[PET-OMat-S (machine-learned potential)] triclinic FeNiPt2 in P-1, triclinic: volume = 13.2 Å³ per atom